Calculated properties

crystal, symmetry, case, functional, remark, result
SiI3N(C(CH3)(NCH(CH3)2))(CH(CH3)2)* → iPr-amd* + SiI3* on the Ni-terminated δ-Ni2Si(100) surface (axes b < a < c), -, "iPr-amd: N,N'-diisopropylacetamidinate", optB88-vdW//rev-vdW-DF2, "the same calculation in rev-vdW-DF2 missed its lab check; the path may rise further; only an estimate, as no saddle converged; further bonds break past the saddle", energy of the transition state relative to the gas-phase reactant -2.03 eV
a-SiO2 with a surface OH coverage of 4.1 per nm², -, "MoO2Br2 adsorbed, supercell area of 1.45 nm²", transition-state theory on HSE06-D3(BJ)//r²SCAN+rVV10, not checked against measurements; one patch of a glass that a learned potential made; the slab has a lower form, Arrhenius activation energy of molecular desorption (250 °C) 1.04 eV; log10 of the rate constant of molecular desorption in s⁻¹ (150 °C) 5.4; log10 of the rate constant of molecular desorption in s⁻¹ (250 °C) 7.8; log10 of the rate constant of molecular desorption in s⁻¹ (350 °C) 9.4; log10 of the rate constant of molecular desorption in s⁻¹ (450 °C) 10.5
the gas-phase reaction IrCp(CO)(SMe2) → IrCp(CO) + Me2S, -, -, ωB97M(2)//PBE0-D3(BJ), not checked against measurements; a ground state's spin is unsure, bond dissociation enthalpy at 298 K 229.4 kJ/mol
adsorbate layer of AlCl on Al3Ti(110) with Al termination, -, A = 1.4 nm², rev-vdW-DF2, -, work function (7.1 per nm²) 4.89 eV; work function (10.0 per nm²) 5.65 eV; mean Bader charge per adsorbate (10.0 per nm²) -0.15 e
amorphous Ga2O3, -, "H atom (of a hydroxyl; nearest O at 0.985 and 1.97 Å; its O has Ga at 1.89 Å (which has 4 O), Ga at 1.99 Å (5 O)) at interstitial H (charge +1; as a hydroxyl; nearest metals Ga at 2.4 Å, Ga at 2.5 Å, Ga at 2.8 Å, Ga at 3.3 Å and Ga at 3.3 Å)", LAK on r²SCAN geometries, "such values missed their lab check, which had only other elements; a learned potential made the glass; includes a lasting rearrangement of the glass", quadrupole coupling C_Q of ²H 0.234 MHz; field-gradient asymmetry η 0.09
amorphous HfO2 on amorphous InGa3Zn2O8, -, O atom (bonded to 2 Ga at 1.86 to 1.98 Å and 1 In at 2.22 Å; 2.5 Å from the defect's centre; 2.4 Å into the amorphous InGa3Zn2O8 from the interface) at an O vacancy (charge +2; 2.5 Å into the amorphous InGa3Zn2O8 from the interface) in a stack, HSE06 ΔSCF, atoms' shifts narrowly missed their lab check; one small model of the interface; includes a wider rearrangement of the stack, core-level O 1s binding-energy shift (relative to the mean line inside the amorphous InGa3Zn2O8 without the defect) 0.08 eV
dissociation of adsorbed CH3CH2CH into adsorbed CH3CH2C and H on Co(0001), -, -, harmonic transition-state theory on optB88-vdW//rev-vdW-DF2, the same calculation in rev-vdW-DF2 missed its lab check on barriers, "log10 of the forward rate constant in s⁻¹ (200 °C) 12.7; log10 of the forward rate constant in s⁻¹ (300 °C) 12.8; log10 of the forward rate constant in s⁻¹ (400 °C) 12.8; log10 of the backward rate constant in s⁻¹ (300 °C, per site at unit coverages) 7.2"
(0001) surface of β-Si3N4 bearing 6.0 NH2 and 6.0 NH per square nanometer, -, "band of the symmetric N-C stretch of CH3 bonded to N (mixed with the rock of CH3 bonded to N; 2 modes per cell) at the reacting site after the step N-H* + SiMe2(NMe2)2 → N-SiMe(NMe2)2* + CH4, simulation cell of 1.5 nm²", DFT-PBEsol, such values missed their lab check in r2SCAN+rVV10; the product may have lower forms, harmonic wavenumber (intensity-weighted mean) 982 cm-1
amorphous InGaZnO4, -, "O atom (neighbours Ga at 1.85 Å (which has 4 O), Ga at 1.86 Å (4 O), In at 2.13 Å (4 O); 2.95 Å from the defect) at an O vacancy (charge 0; the missing O was bonded to 3 In and 1 Ga; nearest metals In at 1.5 Å, In at 2.1 Å, Ga at 2.5 Å, In at 2.8 Å and Ga at 3.5 Å), 1 eV broadening, energy scale calibrated to ZnO's measured peak", r²SCAN with a full core hole, such values missed their lab check; a learned potential made the glass, onset of the O K-edge absorption (where the cross-section reaches 0.25 Mb) 532.35 eV; centroid of the O K-edge absorption (over 528 to 548 eV) 538.80 eV; peak energy of the O K-edge absorption (1st of 4 peaks) 534.4 eV; peak energy of the O K-edge absorption (2nd of 4 peaks) 537.3 eV; peak energy of the O K-edge absorption (3rd of 4 peaks) 542.3 eV; peak energy of the O K-edge absorption (4th of 4 peaks) 546.1 eV
dissociative ionization of gaseous CF3CH2 to CF3⁺ + CH2 + 2e⁻ by electron impact, -, "parent molecule: 2,2,2-trifluoroethyl radical", PBE0-D3(BJ)//ωB97X-D3(BJ), not checked against measurements, thermochemical threshold energy at 0 K 13.58 eV
pair of neutral Nb and Hf atoms in vacuum, -, "energies in the center-of-mass system, collision at zero impact parameter, lowest state found", scalar-relativistic ωB97M-V, "not checked against measurements; lacks spin-orbit coupling, which matters here", distance of closest approach (at 1 eV) 1.787 Å; distance of closest approach (at 3 eV) 1.715 Å; distance of closest approach (at 10 eV) 1.578 Å; distance of closest approach (at 30 eV) 1.393 Å; distance of closest approach (at 100 eV) 1.154 Å
gas-phase reaction SiH3Br → SiH2 + HBr, -, -, CCSD(T)//ωB97M-V, the same calculation in ωB97M-V missed its lab check on main-group barriers; the saddle lies below the separated products, activation enthalpy at 298 K (one step) 292.3 kJ/mol
a-Al2O3 with a surface OH coverage of 7.2 per nm², -, "reaction O-[C6H15Si]* + MoO2Cl2 → O-MoOCl2(O[C6H15Si])* at a full inhibitor layer of butyl(dimethylamino)dimethylsilane (bound by SiMe2(nBu)(NMe2) + H* → SiC6H15* + C2H7N; 2.7 per nm²), less one molecule per cell,, 1.11 nm² supercell, gas pressure 10 Pa", transition-state theory on HSE06-D3(BJ)//r²SCAN+rVV10, not checked against measurements; an unconfirmed saddle; one patch of a glass that a learned potential made; the reference layer relaxed to a lower form; the slab has a lower form; with estimated vibrations, log10 of the rate constant of the reaction from the adsorbed state in s⁻¹ (400 °C) 3.0
the reaction HCO* → CH* + O* on Al-terminated γ-TiAl(110), -, -, harmonic transition-state theory on optB88-vdW//rev-vdW-DF2, the same calculation in rev-vdW-DF2 missed its lab check on barriers, "log10 of the forward rate constant in s⁻¹ (200 °C) 11.2; log10 of the forward rate constant in s⁻¹ (300 °C) 11.5; log10 of the forward rate constant in s⁻¹ (400 °C) 11.8; log10 of the backward rate constant in s⁻¹ (300 °C, per site at unit coverages) -8.3"
C on Si's site near the interface of nitrided SiO2 on 4H-SiC(11-20), -, "3.7 Å inside the 4H-SiC as measured from interface 2, site with 4 bonds to C", DFT-HSE06, one site in one model; one charge is only metastable; this method missed its lab check, vertical level above valence band of 4H-SiC (charge -2 to -1) 2.54 eV; relaxation energy after the vertical transition (charge -2 to -1) 0.84 eV; mass-weighted displacement ΔQ between the charge states (-1/-2) 1.4 amu^½ Å
"HF-modified H:Si0.5Ge0.5(100)-(2×1) (0.8 added HF/nm², originally one H per dimer atom)", -, "recoil ejection of SiHF from the surface, 7.019 eV of recoil energy imparted along the outward normal to the entire SiHF moiety, attached via 2 Si–Si bonds with its Si lying 1.47 Å beneath the topmost atom, 1.22 nm² simulation cell, 0 K, single run", r²SCAN molecular dynamics, -, largest displacement in the slab (as the SiHF comes clear) 0.59 Å
gas-phase formation of TiClI3 and SiCl3I from TiI4 and SiCl4 via ligand exchange, -, -, ωB97X-D3(BJ), -, Ti-Cl distance (new bond in the first product) 2.15 Å; Ti-Cl Mayer bond order (new bond in the first product) 1.23; Hirshfeld charge on the Ti in the first product 0.23 e; Si-I distance (new bond in the second product) 2.39 Å; Si-I Mayer bond order (new bond in the second product) 1.24; Hirshfeld charge on the Si in the second product 0.29 e
"missing O atom with 2 H atoms added, near the boundary of amorphous HfO2 on amorphous In2O3", -, "z = 6.5 Å into amorphous In2O3, with z = 0 at interface 1", DFT-HSE06, one site in one model; one charge is only metastable; the passivant doesn't stay bonded at the defect; a nearby site is lower; a lower state of another sort isn't counted; includes a wider rearrangement of the stack; an unsure charge correction; this method missed its lab check, transition level above valence band of amorphous In2O3 (+4/+2) 3.15 eV
Si–Si bond oxidation by H2O2 in the presence of NH3 in water (Si(SiH3)F2-SiH3 cluster model of Si), -, "multi-step oxidation pathway, 3 extra explicit waters, 1 mol L⁻¹ pre-associated etchant", ωB97M-V/SMD//B3LYP-D4, this method missed its lab check; the change with temperature is unreliable, "Gibbs energy barrier at 80 °C (largest rise from the reactants or any minimum reached first) 33.8 kJ/mol; log10 of the Eyring rate per bond in s⁻¹ (80 °C, 1 mol/L of preassociated etchant) 7.9"
monoclinic HfO2, "P21/c, No. 14", "interstitial hydrogen (H(i)), μ_tot(q = +1) = 0 μB, μ_tot(q = 0) = 1 μB, q = 0 in a metastable atomic configuration", HSE06 + one-dimensional multiphonon theory, "one charge is never the lowest (negative U); from an extrapolated curve; near or past the s-wave limit, so it only shows fast capture; such values missed their lab check badly, and real capture can be far faster", direct multiphonon capture cross-section at 300 K (electron capture at charge +1) 6.4e-14 cm²; direct multiphonon capture cross-section at 150 K (electron capture at charge +1) 4.9e-14 cm²; direct multiphonon capture cross-section at 450 K (electron capture at charge +1) 7.7e-14 cm²; direct multiphonon capture coefficient at 300 K (electron capture at charge +1) 6e-07 cm³/s; activation energy of the capture cross-section near 300 K (electron capture at charge +1) 0.01 eV
gas-phase reaction GeMe3(StBu) → GeMe3 + StBu, -, -, a collision-limit estimate on r²SCAN-D4//PBE0-D3(BJ), not checked against measurements, log10 of an upper bound on the high-pressure rate constant in s⁻¹ (200 °C) -15.3; log10 of an upper bound on the high-pressure rate constant in s⁻¹ (300 °C) -9.2; log10 of an upper bound on the high-pressure rate constant in s⁻¹ (400 °C) -5.0
"MoCl5 on mono-H-terminated Si(100)-(2×1), both dimer atoms carrying one H each", -, "coverage 0.85 × 10¹⁴ cm⁻², molecular state", r²SCAN+rVV10, "the gap nearly closes, so it's sensitive to the cell and method", deformation energy of the surface 0.10 eV; deformation energy of the adsorbate 0.21 eV; interaction energy of the deformed adsorbate and surface -1.05 eV; nonlocal dispersion term of the adsorption energy -0.46 eV; zero-point energy change on adsorption 0.01 eV; highest harmonic wavenumber of the adsorbate 430 cm-1
clean m-ZrO2(-111), -, "Cl atom (bonded to Mo, and to Zr of the surface; one of 2 alike) of intact adsorbed MoO2Cl2, adsorbate coverage of 0.75 per nm²", PBEsol ΔSCF on r²SCAN+rVV10 geometries, "not checked against measurements; at best metastable, as a reacted form is lower", core-level Cl 2p3/2 binding-energy shift (relative to Cl bonded to Mo in gaseous MoO2Cl2) -2.91 eV
gaseous IrClBr3, -, name: tribromochloroiridium, ωB97X-D3(BJ), a ground state's spin is unsure, lowest Hirshfeld spin population on one Br atom 0.05; highest Hirshfeld spin population on one Br atom 0.15